Simulation summary

r2SCAN meta-GGA predicts that Zr3V2GaAl3 [P63/mcm, No. 193] (treated as non-magnetic) has a calculated band gap of 0.00 eV. r2SCANh predicts that magnesium germanium nitride (MgGeN2) [I-42d, No. 122] has a net magnetic moment of 0.00 μB per atom.